DFT results

crystal & space group & case & theory & remark & result & lab value \\
\hline
AuCu3Sn4 & P2/m & - & DFT-LDA & doubtful: the k-mesh, or the interpolation on it, may be too coarse & near-Fermi-level density of states (DOS, window half-width ≈ 0.2 eV) 0.323 states/eV per atom & - \\
Pt₂Ru₂GeSi₃ & Pm & (001) plane strained biaxially by -1.5% & GGA-PBE & doubtful & near-Fermi-level density of states (DOS, window half-width ≈ 0.2 eV) 0.087 states/eV per atom & - \\
CaOsO₃ & I4/mcm & - & r2SCAN+rVV10 & - & near-Fermi-level density of states (DOS, window half-width ≈ 0.2 eV) 0.511 states/eV per atom & - \\
B1 InAs & - & - & WC & - & near-Fermi-level density of states (DOS, window half-width ≈ 0.2 eV) 0.564 states/eV per atom; average band velocity magnitude at E_F 8.462 10⁵ m/s; modulus of rigidity (Hill average) 29.36 GPa; Young's modulus E in the Hill approximation 77.56 GPa; elastic stiffness coefficient c11 150.9 GPa; elastic stiffness coefficient c12 32.88 GPa & InAs (F-43m): Young's modulus 74 GPa; InAs (zincblende, F-43m): shear modulus 31.4 GPa (isotropic polycrystal average) \\
SiGe & P63/mmc & at 2 GPa & GFN1-xTB (tight binding) & - & near-Fermi-level density of states (DOS, window half-width ≈ 0.2 eV) 0.482 states/eV per atom; average band velocity magnitude at E_F 6.394 10⁵ m/s; ΔH relative to the wurtzite (B4) phase 299.1 meV atom⁻¹ & - \\
NiCuAl & I4mm & - & GGA-PBEsol & - & near-Fermi-level density of states (DOS, window half-width ≈ 0.2 eV) 0.436 states/eV per atom; average band velocity magnitude at E_F 6.743 10⁵ m/s; ħω_p (directional average) 6.907 eV; in-plane Drude plasma frequency 6.886 eV; Drude plasma energy ħω_p along the c axis 6.947 eV; direction-averaged resistivity scaling figure of merit (ρ_0λ) 7.366 10⁻¹⁶ Ω m² & - \\
Cu3PdN & Pm-3m & +3% biaxial strain in the (110) plane & GGA-PBEsol & - & near-Fermi-level density of states (DOS, window half-width ≈ 0.2 eV) 0.122 states/eV per atom; strain energy 16.72 meV atom⁻¹; half-trace of the in-plane stress tensor (compression negative) 7.934 GPa & - \\
YNbSe₂Te₂ & P6̄m2 & at 2 gigapascals & LDA (VWN) & - & near-Fermi-level density of states (DOS, window half-width ≈ 0.2 eV) 0.964 states/eV per atom & - \\
TaPt₂Te₆ & C2/m & - & rev-vdW-DF2 & - & near-Fermi-level density of states (DOS, window half-width ≈ 0.2 eV) 0.519 states/eV per atom & - \\
ZrNb2IrSi4 & Pm & - & GGA-PBE & - & near-Fermi-level density of states (DOS, window half-width ≈ 0.2 eV) 0.430 states/eV per atom & - \\
Nb2C & P-3m1 & - & DFT-LDA & - & near-Fermi-level density of states (DOS, window half-width ≈ 0.2 eV) 0.502 states/eV per atom; average band velocity magnitude at E_F 3.018 10⁵ m/s & - \\
hcp Ir & P63/mmc & - & PW91 & - & near-Fermi-level density of states (DOS, window half-width ≈ 0.2 eV) 1.209 states/eV per atom; average band velocity magnitude at E_F 5.487 10⁵ m/s & - \\